Relaxed structures from a DFT study of these cases:
- a 2-atom In cluster on θ-TaN(0001), with a full layer of NH in the places of the next N
- a single In adatom on θ-TaN(0001), with a full layer of NH in the places of the next N
- a 3-atom In cluster on θ-TaN(0001), with a full layer of NH in the places of the next N
- a 4-atom In cluster on θ-TaN(0001), with a full layer of NH in the places of the next N

They can include metastable forms and reference structures, such as a clean host or a free molecule. Learned potentials proposed many of the starting structures, and made any amorphous part.

A slab (H12In2N48Ta48, net moment 3.3 μB), relaxed in r2SCAN+rVV10 with the first 36 atoms held:
110
Lattice="10.1499 0 0 -5.0749 8.79 0 0 0 29.4" pbc="T T F"
Ta 0 0 2
Ta 5.075 0 2
Ta 2.537 1.465 2
Ta 7.612 1.465 2
Ta 0 2.93 2
Ta 5.075 2.93 2
Ta -2.538 4.395 2
Ta 2.537 4.395 2
Ta 0 5.86 2
Ta 5.075 5.86 2
Ta -2.538 7.325 2
Ta 2.537 7.325 2
N 3.383 0 3.44
N 8.458 0 3.44
N 0.846 1.465 3.44
N 5.921 1.465 3.44
N -1.692 2.93 3.44
N 3.383 2.93 3.44
N 0.846 4.395 3.44
N 5.921 4.395 3.44
N -1.692 5.86 3.44
N 3.383 5.86 3.44
N -4.229 7.325 3.44
N 0.846 7.325 3.44
Ta 0 0 4.88
Ta 5.075 0 4.88
Ta 2.537 1.465 4.88
Ta 7.612 1.465 4.88
Ta 0 2.93 4.88
Ta 5.075 2.93 4.88
Ta -2.538 4.395 4.88
Ta 2.537 4.395 4.88
Ta 0 5.86 4.88
Ta 5.075 5.86 4.88
Ta -2.538 7.325 4.88
Ta 2.537 7.325 4.88
N 8.458 0.001 6.313
N 0.845 1.465 6.313
N 5.92 1.466 6.314
N -1.693 2.933 6.316
N 3.384 2.929 6.314
N 0.846 4.395 6.313
N 5.922 4.397 6.318
N -1.693 5.858 6.316
N 3.386 5.86 6.316
N 0.846 7.325 6.313
N 5.919 7.323 6.316
N -1.693 8.789 6.313
Ta 10.147 0 7.768
Ta 2.536 1.462 7.766
Ta 7.609 1.47 7.766
Ta -0.001 2.932 7.768
Ta 5.076 2.932 7.768
Ta -2.538 4.397 7.778
Ta 2.543 4.395 7.766
Ta 0.001 5.858 7.768
Ta 5.077 5.861 7.778
Ta -2.54 7.321 7.769
Ta 2.539 7.326 7.768
Ta -0.002 8.788 7.766
N 8.451 0.009 9.175
N 0.84 1.465 9.172
N 5.912 1.468 9.175
N -1.7 2.943 9.185
N 3.39 2.924 9.175
N 0.857 4.394 9.175
N 5.927 4.405 9.202
N -1.693 5.851 9.189
N 3.399 5.86 9.185
N 0.849 7.32 9.172
N 5.913 7.32 9.189
N -1.699 8.779 9.172
Ta 10.133 0.009 10.634
Ta 2.534 1.454 10.633
Ta 7.595 1.478 10.628
Ta 0.007 2.939 10.631
Ta 5.073 2.928 10.63
Ta 2.558 4.387 10.627
Ta 0.016 5.85 10.635
Ta -2.547 7.309 10.625
Ta 2.541 7.336 10.631
Ta -0.008 8.782 10.633
Ta 7.614 4.391 10.691
Ta 5.07 5.86 10.691
N 8.445 0.016 11.872
N 0.849 1.467 11.873
N 5.913 1.457 11.875
N -1.653 2.886 11.942
N 3.38 2.92 11.875
N 0.866 4.392 11.872
N -1.649 5.907 11.95
N 3.325 5.87 11.941
N 0.847 7.329 11.873
N -4.209 7.385 11.948
N -1.695 8.784 11.87
N 5.934 4.416 12.045
H 5.535 3.714 12.682
H 8.671 2.377 12.806
H 2.805 5.781 12.81
H -1.401 6.417 12.795
H -3.906 7.856 12.799
H 3.403 0.037 12.882
H 5.911 1.383 12.886
H 0.859 1.5 12.886
H 3.317 2.882 12.886
H 0.863 4.355 12.884
H 0.869 7.353 12.886
H 3.342 8.78 12.885
In -2.317 4.417 13.744
In 4.997 6.043 13.744

A slab (H12In2N48Ta48), relaxed in RPBE with the first 36 atoms held:
110
Lattice="10.1499 0 0 -5.0749 8.79 0 0 0 29.4" pbc="T T F"
Ta 0 0 2
Ta 5.075 0 2
Ta 2.537 1.465 2
Ta 7.612 1.465 2
Ta 0 2.93 2
Ta 5.075 2.93 2
Ta -2.538 4.395 2
Ta 2.537 4.395 2
Ta 0 5.86 2
Ta 5.075 5.86 2
Ta -2.538 7.325 2
Ta 2.537 7.325 2
N 3.383 0 3.44
N 8.458 0 3.44
N 0.846 1.465 3.44
N 5.921 1.465 3.44
N -1.692 2.93 3.44
N 3.383 2.93 3.44
N 0.846 4.395 3.44
N 5.921 4.395 3.44
N -1.692 5.86 3.44
N 3.383 5.86 3.44
N -4.229 7.325 3.44
N 0.846 7.325 3.44
Ta 0 0 4.88
Ta 5.075 0 4.88
Ta 2.537 1.465 4.88
Ta 7.612 1.465 4.88
Ta 0 2.93 4.88
Ta 5.075 2.93 4.88
Ta -2.538 4.395 4.88
Ta 2.537 4.395 4.88
Ta 0 5.86 4.88
Ta 5.075 5.86 4.88
Ta -2.538 7.325 4.88
Ta 2.537 7.325 4.88
N 8.458 0 6.334
N 0.845 1.465 6.334
N 5.92 1.466 6.335
N -1.693 2.933 6.338
N 3.384 2.93 6.335
N 0.846 4.395 6.334
N 5.922 4.397 6.341
N -1.693 5.858 6.338
N 3.386 5.86 6.338
N 0.846 7.324 6.334
N 5.919 7.323 6.338
N -1.693 8.789 6.334
Ta 10.147 0 7.812
Ta 2.536 1.462 7.808
Ta 7.61 1.469 7.81
Ta -0.001 2.932 7.811
Ta 5.077 2.933 7.812
Ta -2.538 4.397 7.826
Ta 2.542 4.395 7.81
Ta 0.001 5.858 7.812
Ta 5.077 5.86 7.826
Ta -2.54 7.321 7.814
Ta 2.539 7.325 7.811
Ta -0.002 8.788 7.808
N 8.452 0.008 9.237
N 0.841 1.465 9.234
N 5.912 1.468 9.237
N 3.39 2.924 9.237
N 0.856 4.394 9.238
N 0.848 7.321 9.234
N -1.698 8.779 9.235
N -1.7 2.945 9.251
N 5.927 4.406 9.273
N -1.694 5.849 9.256
N 3.4 5.86 9.251
N 5.912 7.318 9.256
Ta 10.134 0.009 10.72
Ta 2.534 1.456 10.716
Ta 7.596 1.475 10.711
Ta 0.007 2.937 10.715
Ta 5.073 2.927 10.715
Ta 2.554 4.386 10.711
Ta 0.015 5.85 10.72
Ta -2.546 7.311 10.712
Ta 2.539 7.335 10.714
Ta -0.007 8.783 10.715
Ta -2.535 4.391 10.795
Ta 5.069 5.86 10.795
N 8.444 0.016 11.978
N 0.849 1.468 11.98
N 5.912 1.456 11.982
N 3.38 2.918 11.982
N 0.867 4.391 11.978
N 0.847 7.329 11.98
N -1.694 8.787 11.976
N -1.65 2.879 12.052
N -1.645 5.912 12.057
N 3.319 5.87 12.051
N -4.207 7.391 12.057
N 5.931 4.411 12.157
H 5.532 3.712 12.804
H 8.674 2.374 12.922
H 2.798 5.776 12.925
H -1.409 6.403 12.923
H -3.909 7.843 12.925
H 3.405 0.04 12.994
H 5.904 1.38 12.998
H 0.864 1.497 12.998
H 3.318 2.874 12.998
H 0.865 4.356 12.996
H 0.864 7.356 12.998
H 3.34 8.784 12.996
In -2.307 4.4 13.963
In 4.972 6.05 13.964

A slab (H12In2N48Ta48, net moment 4.6 μB), relaxed in r2SCAN+rVV10 with the first 36 atoms held:
110
Lattice="10.1499 0 0 -5.0749 8.79 0 0 0 29.4" pbc="T T F"
Ta 0 0 2
Ta 5.075 0 2
Ta 2.537 1.465 2
Ta 7.612 1.465 2
Ta 0 2.93 2
Ta 5.075 2.93 2
Ta -2.538 4.395 2
Ta 2.537 4.395 2
Ta 0 5.86 2
Ta 5.075 5.86 2
Ta -2.538 7.325 2
Ta 2.537 7.325 2
N 3.383 0 3.44
N 8.458 0 3.44
N 0.846 1.465 3.44
N 5.921 1.465 3.44
N -1.692 2.93 3.44
N 3.383 2.93 3.44
N 0.846 4.395 3.44
N 5.921 4.395 3.44
N -1.692 5.86 3.44
N 3.383 5.86 3.44
N -4.229 7.325 3.44
N 0.846 7.325 3.44
Ta 0 0 4.88
Ta 5.075 0 4.88
Ta 2.537 1.465 4.88
Ta 7.612 1.465 4.88
Ta 0 2.93 4.88
Ta 5.075 2.93 4.88
Ta -2.538 4.395 4.88
Ta 2.537 4.395 4.88
Ta 0 5.86 4.88
Ta 5.075 5.86 4.88
Ta -2.538 7.325 4.88
Ta 2.537 7.325 4.88
N 3.383 0.001 6.314
N 8.458 -0.001 6.314
N 0.845 1.466 6.316
N 5.92 1.465 6.313
N -1.691 2.931 6.314
N 3.383 2.929 6.314
N 0.844 4.395 6.315
N 5.922 4.395 6.315
N -1.691 5.859 6.315
N 3.384 5.861 6.313
N -4.23 7.325 6.314
N 0.845 7.324 6.315
Ta 10.147 0.002 7.769
Ta 2.537 1.468 7.769
Ta 7.612 1.465 7.767
Ta -0.002 2.933 7.775
Ta 5.078 2.93 7.768
Ta -2.535 4.395 7.774
Ta 2.538 4.396 7.767
Ta -0.001 5.857 7.774
Ta 5.077 5.861 7.768
Ta -2.537 7.325 7.767
Ta 2.536 7.322 7.768
Ta -0.002 8.788 7.768
N 3.379 0.001 9.175
N 0.838 1.478 9.184
N 5.922 1.46 9.173
N -1.692 2.929 9.184
N 3.387 2.934 9.173
N 0.846 4.395 9.184
N 5.935 4.396 9.182
N -1.692 5.86 9.184
N 3.386 5.857 9.173
N -4.228 7.33 9.175
N 0.838 7.313 9.182
N 3.378 8.789 9.173
Ta 10.137 0.005 10.638
Ta 2.539 1.479 10.638
Ta 7.605 1.458 10.62
Ta 5.082 2.934 10.639
Ta 2.547 4.398 10.62
Ta 5.079 5.859 10.638
Ta -2.537 7.324 10.618
Ta 2.531 7.321 10.639
Ta -0.001 8.785 10.638
Ta 0.006 2.919 10.662
Ta 7.601 4.393 10.661
Ta 0.007 5.869 10.661
N 8.456 0 11.873
N 0.859 1.442 11.883
N 5.919 1.466 11.874
N 3.384 2.932 11.873
N 5.905 4.397 11.887
N 3.383 5.862 11.874
N -4.224 7.332 11.869
N 0.852 7.34 11.887
N -1.701 8.789 11.869
N -1.688 2.934 11.984
N 0.84 4.394 11.985
N -1.69 5.856 11.974
H 8.11 2.322 12.723
H 1.546 4.392 12.722
H -2.024 6.436 12.745
H 3.357 0.032 12.881
H 0.876 1.411 12.895
H 5.882 1.44 12.886
H 3.416 2.9 12.884
H 5.884 4.401 12.9
H 3.424 5.881 12.886
H -4.244 7.364 12.881
H 0.859 7.359 12.9
H 3.393 8.747 12.884
In -0.836 4.379 13.479
In -0.941 4.505 16.484

A slab (H12In2N48Ta48, net moment 0.5 μB), relaxed in RPBE with the first 36 atoms held:
110
Lattice="10.1499 0 0 -5.0749 8.79 0 0 0 29.4" pbc="T T F"
Ta 0 0 2
Ta 5.075 0 2
Ta 2.537 1.465 2
Ta 7.612 1.465 2
Ta 0 2.93 2
Ta 5.075 2.93 2
Ta -2.538 4.395 2
Ta 2.537 4.395 2
Ta 0 5.86 2
Ta 5.075 5.86 2
Ta -2.538 7.325 2
Ta 2.537 7.325 2
N 3.383 0 3.44
N 8.458 0 3.44
N 0.846 1.465 3.44
N 5.921 1.465 3.44
N -1.692 2.93 3.44
N 3.383 2.93 3.44
N 0.846 4.395 3.44
N 5.921 4.395 3.44
N -1.692 5.86 3.44
N 3.383 5.86 3.44
N -4.229 7.325 3.44
N 0.846 7.325 3.44
Ta 0 0 4.88
Ta 5.075 0 4.88
Ta 2.537 1.465 4.88
Ta 7.612 1.465 4.88
Ta 0 2.93 4.88
Ta 5.075 2.93 4.88
Ta -2.538 4.395 4.88
Ta 2.537 4.395 4.88
Ta 0 5.86 4.88
Ta 5.075 5.86 4.88
Ta -2.538 7.325 4.88
Ta 2.537 7.325 4.88
N 3.383 0 6.335
N 8.458 0 6.335
N 0.845 1.466 6.337
N 5.92 1.465 6.335
N -1.691 2.931 6.337
N 3.383 2.93 6.335
N 0.844 4.395 6.337
N 5.922 4.395 6.337
N -1.691 5.859 6.337
N 3.383 5.86 6.335
N -4.23 7.325 6.335
N 0.845 7.324 6.337
Ta -0.002 0.002 7.812
Ta 2.536 1.468 7.812
Ta 7.612 1.465 7.811
Ta -0.002 2.933 7.82
Ta 5.077 2.93 7.812
Ta -2.535 4.395 7.82
Ta 2.537 4.395 7.811
Ta -0.002 5.857 7.82
Ta 5.077 5.86 7.812
Ta -2.538 7.325 7.811
Ta 2.536 7.322 7.812
Ta -0.002 8.788 7.812
N 3.378 0.001 9.238
N 0.838 1.478 9.248
N 5.922 1.46 9.238
N 3.387 2.934 9.238
N 5.936 4.395 9.248
N 3.387 5.856 9.238
N -4.228 7.33 9.238
N 0.838 7.312 9.248
N 3.378 8.789 9.238
N -1.692 2.93 9.252
N 0.845 4.395 9.252
N -1.692 5.86 9.251
Ta 10.146 0.004 10.723
Ta 2.535 1.47 10.723
Ta 7.608 1.458 10.707
Ta 5.08 2.929 10.724
Ta 2.546 4.395 10.708
Ta 5.08 5.861 10.724
Ta -2.542 7.333 10.706
Ta 2.535 7.32 10.724
Ta -0.003 8.786 10.723
Ta 0.005 2.921 10.757
Ta 7.602 4.395 10.757
Ta 0.005 5.869 10.757
N 3.382 0 11.983
N 8.457 -0.001 11.983
N 0.856 1.448 11.996
N 5.921 1.464 11.983
N 3.384 2.931 11.983
N 5.901 4.395 11.996
N 3.384 5.859 11.983
N -4.229 7.326 11.983
N 0.855 7.342 11.996
N -1.687 2.938 12.1
N 0.835 4.395 12.1
N -1.688 5.853 12.099
H 8.106 2.325 12.841
H 1.544 4.396 12.842
H -2.044 6.47 12.837
H 3.377 0.046 13
H 0.872 1.42 13.013
H 5.885 1.438 13
H 3.425 2.913 13
H 5.874 4.394 13.014
H 3.425 5.877 13
H 0.87 7.366 13.014
H 5.884 7.352 13
H 3.377 8.745 13
In -0.851 4.399 13.681
In -1.003 4.532 16.798

A slab (H12In3N48Ta48), relaxed in PBEsol with the first 36 atoms held:
111
Lattice="10.1499 0 0 -5.0749 8.79 0 0 0 29.4" pbc="T T F"
Ta 0 0 2
Ta 5.075 0 2
Ta 2.537 1.465 2
Ta 7.612 1.465 2
Ta 0 2.93 2
Ta 5.075 2.93 2
Ta -2.538 4.395 2
Ta 2.537 4.395 2
Ta 0 5.86 2
Ta 5.075 5.86 2
Ta -2.538 7.325 2
Ta 2.537 7.325 2
N 3.383 0 3.44
N 8.458 0 3.44
N 0.846 1.465 3.44
N 5.921 1.465 3.44
N -1.692 2.93 3.44
N 3.383 2.93 3.44
N 0.846 4.395 3.44
N 5.921 4.395 3.44
N -1.692 5.86 3.44
N 3.383 5.86 3.44
N -4.229 7.325 3.44
N 0.846 7.325 3.44
Ta 0 0 4.88
Ta 5.075 0 4.88
Ta 2.537 1.465 4.88
Ta 7.612 1.465 4.88
Ta 0 2.93 4.88
Ta 5.075 2.93 4.88
Ta -2.538 4.395 4.88
Ta 2.537 4.395 4.88
Ta 0 5.86 4.88
Ta 5.075 5.86 4.88
Ta -2.538 7.325 4.88
Ta 2.537 7.325 4.88
N 3.386 0 6.31
N 0.845 1.462 6.31
N 5.921 1.463 6.31
N 3.383 2.93 6.307
N 8.457 2.929 6.308
N 0.845 4.395 6.307
N 5.92 4.396 6.307
N -1.692 5.86 6.308
N 3.382 5.863 6.311
N -4.23 7.327 6.31
N 0.848 7.327 6.312
N 3.384 8.788 6.314
Ta 5.079 0.001 7.764
Ta 2.539 1.463 7.755
Ta 7.613 1.46 7.757
Ta -0.003 2.926 7.753
Ta 5.073 2.93 7.754
Ta 2.534 4.397 7.754
Ta 7.61 4.395 7.754
Ta 0.001 5.862 7.753
Ta 5.073 5.864 7.756
Ta -2.534 7.327 7.755
Ta 2.538 7.326 7.768
Ta -5.074 8.788 7.766
N 3.403 0.001 9.168
N 0.842 1.453 9.167
N 5.923 1.461 9.169
N 3.378 2.933 9.155
N 8.448 2.921 9.157
N 0.833 4.394 9.154
N 5.912 4.401 9.154
N -1.687 5.858 9.155
N 3.374 5.871 9.17
N -4.226 7.335 9.171
N 0.855 7.335 9.183
N 3.392 8.779 9.187
Ta 2.547 1.468 10.6
Ta 7.616 1.461 10.6
Ta -0.016 2.924 10.599
Ta 5.061 2.938 10.6
Ta 2.518 4.394 10.603
Ta 7.605 4.394 10.61
Ta -0.006 5.853 10.595
Ta 5.071 5.869 10.601
Ta -2.517 7.325 10.6
Ta 0.013 0.003 10.67
Ta 5.074 0.006 10.666
Ta 2.534 7.317 10.667
N 3.377 2.942 11.844
N 8.451 2.932 11.848
N 0.835 4.387 11.846
N 5.917 4.399 11.845
N -1.693 5.853 11.849
N 3.345 0.005 11.9
N 0.885 1.516 11.905
N 5.959 1.519 11.918
N 3.414 5.805 11.907
N -4.176 7.277 11.912
N 0.849 7.34 11.989
N 3.405 8.776 11.989
H 0.406 6.623 12.606
H 8.101 0.693 12.654
H 1.065 2.004 12.792
H 6.107 2.074 12.772
H 3.603 5.28 12.77
H 6.183 6.769 12.782
H -2.197 8.758 12.821
H 3.382 2.907 12.866
H -1.677 2.997 12.868
H 0.823 4.36 12.869
H 5.913 4.406 12.868
H -1.722 5.815 12.87
In 5.054 0.139 13.742
In -4.856 8.777 13.744
In 2.623 7.202 13.79

A slab (H12In3N48Ta48), relaxed in PBEsol with the first 36 atoms held:
111
Lattice="10.1499 0 0 -5.0749 8.79 0 0 0 29.4" pbc="T T F"
Ta 0 0 2
Ta 5.075 0 2
Ta 2.537 1.465 2
Ta 7.612 1.465 2
Ta 0 2.93 2
Ta 5.075 2.93 2
Ta -2.538 4.395 2
Ta 2.537 4.395 2
Ta 0 5.86 2
Ta 5.075 5.86 2
Ta -2.538 7.325 2
Ta 2.537 7.325 2
N 3.383 0 3.44
N 8.458 0 3.44
N 0.846 1.465 3.44
N 5.921 1.465 3.44
N -1.692 2.93 3.44
N 3.383 2.93 3.44
N 0.846 4.395 3.44
N 5.921 4.395 3.44
N -1.692 5.86 3.44
N 3.383 5.86 3.44
N -4.229 7.325 3.44
N 0.846 7.325 3.44
Ta 0 0 4.88
Ta 5.075 0 4.88
Ta 2.537 1.465 4.88
Ta 7.612 1.465 4.88
Ta 0 2.93 4.88
Ta 5.075 2.93 4.88
Ta -2.538 4.395 4.88
Ta 2.537 4.395 4.88
Ta 0 5.86 4.88
Ta 5.075 5.86 4.88
Ta -2.538 7.325 4.88
Ta 2.537 7.325 4.88
N 3.384 0 6.308
N 8.457 0.003 6.311
N 0.845 1.467 6.31
N 5.923 1.467 6.313
N -1.691 2.928 6.314
N 3.386 2.93 6.311
N 0.845 4.393 6.31
N 5.921 4.393 6.31
N -1.693 5.859 6.308
N 3.382 5.86 6.308
N -4.23 7.326 6.308
N 0.845 7.325 6.308
Ta -0.003 0.004 7.756
Ta 5.076 0.002 7.754
Ta 2.541 1.466 7.755
Ta 7.613 1.466 7.769
Ta 0.001 2.928 7.767
Ta 5.079 2.93 7.765
Ta 2.538 4.393 7.756
Ta 7.613 4.39 7.757
Ta -0.003 5.856 7.753
Ta 5.073 5.86 7.754
Ta -2.54 7.324 7.754
Ta 2.534 7.327 7.754
N 8.449 0.011 9.171
N 0.849 1.474 9.171
N 5.929 1.476 9.184
N -1.683 2.919 9.188
N 3.403 2.931 9.169
N 0.843 4.384 9.168
N 5.923 4.391 9.169
N -1.702 5.851 9.157
N 3.377 5.862 9.157
N 0.833 7.324 9.155
N 5.911 7.33 9.154
N -1.687 8.789 9.155
Ta -0.003 0.009 10.6
Ta 2.558 1.464 10.6
Ta -2.534 4.39 10.6
Ta 2.547 4.398 10.604
Ta -0.016 5.854 10.6
Ta 5.061 5.868 10.601
Ta -2.544 7.324 10.611
Ta 2.518 7.324 10.606
Ta -0.005 8.783 10.597
Ta 7.609 1.457 10.669
Ta 0.012 2.933 10.671
Ta 5.075 2.935 10.667
N -1.699 5.863 11.849
N 3.377 5.874 11.846
N -4.232 7.33 11.846
N 0.835 7.317 11.847
N -1.693 8.784 11.85
N 0.901 1.42 11.913
N 3.347 2.939 11.905
N 0.883 4.446 11.908
N 5.959 4.453 11.92
N 3.414 8.735 11.907
N 5.921 1.481 11.988
N -1.672 2.919 11.986
H 5.465 0.784 12.616
H -2.045 3.614 12.665
H 1.078 0.897 12.781
H 2.864 2.837 12.812
H 1.06 4.938 12.792
H 6.146 5.003 12.769
H 3.622 8.231 12.778
H 3.381 5.841 12.868
H -1.675 5.924 12.869
H 0.823 7.292 12.869
H 5.912 7.331 12.869
H -1.726 8.743 12.87
In 0.216 2.918 13.746
In 5.031 3.112 13.741
In 7.672 1.345 13.792

A slab (H12In3N48Ta48, net moment 0.2 μB), relaxed in PBEsol with the first 36 atoms held:
111
Lattice="10.1499 0 0 -5.0749 8.79 0 0 0 29.4" pbc="T T F"
Ta 0 0 2
Ta 5.075 0 2
Ta 2.537 1.465 2
Ta 7.612 1.465 2
Ta 0 2.93 2
Ta 5.075 2.93 2
Ta -2.538 4.395 2
Ta 2.537 4.395 2
Ta 0 5.86 2
Ta 5.075 5.86 2
Ta -2.538 7.325 2
Ta 2.537 7.325 2
N 3.383 0 3.44
N 8.458 0 3.44
N 0.846 1.465 3.44
N 5.921 1.465 3.44
N -1.692 2.93 3.44
N 3.383 2.93 3.44
N 0.846 4.395 3.44
N 5.921 4.395 3.44
N -1.692 5.86 3.44
N 3.383 5.86 3.44
N -4.229 7.325 3.44
N 0.846 7.325 3.44
Ta 0 0 4.88
Ta 5.075 0 4.88
Ta 2.537 1.465 4.88
Ta 7.612 1.465 4.88
Ta 0 2.93 4.88
Ta 5.075 2.93 4.88
Ta -2.538 4.395 4.88
Ta 2.537 4.395 4.88
Ta 0 5.86 4.88
Ta 5.075 5.86 4.88
Ta -2.538 7.325 4.88
Ta 2.537 7.325 4.88
N 3.382 0.001 6.309
N 0.846 1.462 6.312
N 5.921 1.466 6.308
N -1.692 2.93 6.307
N 3.383 2.929 6.31
N 0.845 4.395 6.308
N 5.92 4.396 6.309
N -1.692 5.861 6.309
N 3.383 5.861 6.309
N -4.23 7.326 6.311
N 0.847 7.325 6.31
N 3.386 8.789 6.311
Ta 5.077 0.002 7.754
Ta 2.536 1.461 7.761
Ta 7.616 1.464 7.754
Ta -0.001 2.927 7.754
Ta 5.072 2.93 7.755
Ta -2.54 4.399 7.756
Ta 2.534 4.394 7.754
Ta 0 5.862 7.755
Ta 5.073 5.861 7.759
Ta -2.538 7.327 7.759
Ta 2.541 7.325 7.761
Ta -5.073 8.787 7.766
N 3.388 0.007 9.165
N 0.84 1.452 9.176
N 5.927 1.467 9.157
N -1.693 2.932 9.157
N 3.371 2.92 9.166
N 0.84 4.39 9.157
N 5.912 4.402 9.161
N -1.694 5.871 9.16
N 3.374 5.859 9.165
N -4.229 7.324 9.176
N 0.86 7.33 9.166
N 3.398 8.789 9.175
Ta 5.086 0.008 10.6
Ta 2.545 1.482 10.638
Ta 7.611 1.47 10.597
Ta -0.003 2.934 10.597
Ta 5.073 2.933 10.613
Ta -2.54 4.398 10.614
Ta 2.525 4.388 10.6
Ta 5.063 5.847 10.614
Ta -0.002 5.863 10.613
Ta -2.522 7.329 10.612
Ta 2.519 7.327 10.636
Ta 0.001 0 10.66
N 5.925 1.469 11.849
N 0.841 4.395 11.849
N -1.689 2.924 11.851
N 3.39 2.951 11.865
N 5.926 4.393 11.853
N -1.694 5.854 11.853
N 0.825 7.329 11.864
N 0.848 1.454 11.96
N 3.405 5.875 11.958
N 5.96 7.25 11.985
N -1.718 8.773 11.959
N 3.39 8.778 11.959
H 3.071 5.172 12.644
H -0.935 8.692 12.636
H 8.138 0.669 12.668
H 0.406 2.072 12.665
H -3.783 6.622 12.694
H 5.923 1.514 12.87
H 3.412 2.92 12.887
H 8.407 3.016 12.868
H 0.801 4.415 12.87
H 5.9 4.353 12.876
H -1.638 5.855 12.875
H 0.849 7.295 12.886
In 1.792 0.186 13.544
In 4.054 7.328 13.531
In -4.447 7.714 16.056

A slab (H12In3N48Ta48, net moment 0.2 μB), relaxed in PBEsol with the first 36 atoms held:
111
Lattice="10.1499 0 0 -5.0749 8.79 0 0 0 29.4" pbc="T T F"
Ta 0 0 2
Ta 5.075 0 2
Ta 2.537 1.465 2
Ta 7.612 1.465 2
Ta 0 2.93 2
Ta 5.075 2.93 2
Ta -2.538 4.395 2
Ta 2.537 4.395 2
Ta 0 5.86 2
Ta 5.075 5.86 2
Ta -2.538 7.325 2
Ta 2.537 7.325 2
N 3.383 0 3.44
N 8.458 0 3.44
N 0.846 1.465 3.44
N 5.921 1.465 3.44
N -1.692 2.93 3.44
N 3.383 2.93 3.44
N 0.846 4.395 3.44
N 5.921 4.395 3.44
N -1.692 5.86 3.44
N 3.383 5.86 3.44
N -4.229 7.325 3.44
N 0.846 7.325 3.44
Ta 0 0 4.88
Ta 5.075 0 4.88
Ta 2.537 1.465 4.88
Ta 7.612 1.465 4.88
Ta 0 2.93 4.88
Ta 5.075 2.93 4.88
Ta -2.538 4.395 4.88
Ta 2.537 4.395 4.88
Ta 0 5.86 4.88
Ta 5.075 5.86 4.88
Ta -2.538 7.325 4.88
Ta 2.537 7.325 4.88
N 8.458 0 6.308
N 0.845 1.465 6.308
N 5.92 1.466 6.31
N -1.692 2.931 6.309
N 3.383 2.931 6.31
N 0.847 4.395 6.31
N 5.92 4.396 6.311
N -1.692 5.861 6.31
N 3.386 5.859 6.312
N 0.846 7.326 6.308
N 5.92 7.322 6.312
N -1.692 8.789 6.31
Ta 5.072 0 7.755
Ta 2.534 1.464 7.755
Ta 7.61 1.468 7.756
Ta 0.001 2.932 7.755
Ta 5.073 2.931 7.759
Ta -2.538 4.397 7.759
Ta 2.541 4.394 7.762
Ta 0.002 5.862 7.755
Ta 5.076 5.857 7.767
Ta -2.539 7.321 7.762
Ta 2.541 7.324 7.755
Ta 5.073 8.787 7.754
N 8.457 0.002 9.158
N 0.841 1.46 9.157
N 5.912 1.472 9.161
N -1.694 2.941 9.161
N 3.374 2.929 9.165
N 0.86 4.4 9.167
N 5.921 4.394 9.176
N -1.687 5.867 9.165
N 3.398 5.859 9.176
N 0.852 7.327 9.157
N 5.915 7.312 9.176
N -1.704 8.78 9.167
Ta -0.003 0.005 10.598
Ta 5.074 0.003 10.614
Ta 2.526 1.458 10.602
Ta 7.611 1.468 10.615
Ta -0.002 2.933 10.614
Ta 5.062 2.918 10.614
Ta -2.521 4.4 10.614
Ta 2.519 4.398 10.638
Ta 0.012 5.867 10.601
Ta -2.53 7.343 10.638
Ta 2.536 7.33 10.598
Ta 5.075 5.86 10.66
N 3.391 0.021 11.865
N 0.841 1.465 11.85
N 5.927 1.464 11.854
N 8.457 2.925 11.854
N 0.825 4.4 11.865
N 0.849 7.33 11.85
N 3.387 8.785 11.852
N 3.408 2.945 11.96
N 5.963 4.322 11.987
N -1.717 5.846 11.961
N 3.391 5.85 11.96
N 5.925 7.314 11.96
H 3.078 2.237 12.642
H -0.938 5.775 12.641
H 6.343 3.672 12.692
H 3.069 6.532 12.67
H 5.493 7.933 12.669
H 8.408 0.083 12.869
H 5.899 1.416 12.875
H 0.799 1.485 12.871
H -1.64 2.924 12.876
H 0.845 4.363 12.886
H 0.849 7.373 12.871
H -1.666 8.773 12.886
In 4.042 4.4 13.539
In -3.294 6.029 13.54
In 5.708 4.766 16.062
